Calculated properties

| Crystal | Case | Functional | Result |
|---|---|---|---|
| first transition state for aqueous cleavage of the Ti-O bond in Ti(OH)F2-OTi(OH)3, a cluster model of TiO2, by H2O2 with its O-O bond intact | 3 further explicit waters, etchant at 1 mol/L, a path on which the metal first binds the new group; at this point: Ti-O forms | ωB97M-V/SMD//B3LYP-D4 | Wiberg bond index of the Ti–O bond to the leaving group 0.75; IAO atomic charge at the Ti centre 1.57 e; charge of the departing O atom in the intrinsic atomic orbital basis -0.71 e; Wiberg index for the partially formed Ti-O bond 0.04 |
| third saddle point along the reaction path for Ti–O bond rupture by H2SO4 in water-solvated Ti(OH)3-OTi(OH)3 (cluster model for TiO2) | 3 further explicit waters, etchant at 1 mol/L, its parts already together, a path on which the metal first binds the new group; at this point: Ti-O breaks | ωB97M-V/SMD//B3LYP-D4 | Wiberg bond index of the Ti–O bond to the leaving group 0.04; IAO atomic charge at the Ti centre 1.41 e; charge of the departing O atom in the intrinsic atomic orbital basis -0.77 e |